First-principles data

compound & symmetry & method & remark & total energy with respect to the I-42d structure [meV atom⁻¹] \\
\hline
α-cristobalite SiO2 & - & DFT (PBEsol) & doubtful: it includes the strain energy of another functional's geometry & 2.58 \\
CuInSe2 & P-4m2 & DFT-LDA & doubtful: it includes the strain energy of another functional's geometry & 2.65 \\
2H-SnS2 & P-3m1 & PBE+D3(BJ) & - & -114.2 \\
AgGaS2 & No. 160 & WC & - & 128.5 \\
AgAlS2 & No. 160 & WC & - & 45.95 \\
ZnGeAs2 & No. 115 & PET-OMAD-S (machine-learned potential) & - & 17.71 \\
CuInS2 & No. 156 & PET-MAD-S 1.6 (machine-learned potential) & - & 78.85 \\